Calculated properties

HfO₂ (hafnium dioxide) [Pca2₁], C–Si defect pair (C(O)–Si(Hf)), charge +1, spin 1/2, on the O site with 4 Hf at a mean 2.18 Å, about C1 symmetry, nucleus: Hf with 7 O at 2.01 to 2.36 Å, 3.23 Å from the atom with the most spin by r2SCAN on HSE06 geometries (remark: the electron may be partly the host's own; the isotropic part lacks core polarization) -> isotropic ¹⁷⁷Hf hyperfine coupling a 13.8 MHz, axial ¹⁷⁷Hf hyperfine coupling b (A∥ = a + 2b) 1.70 MHz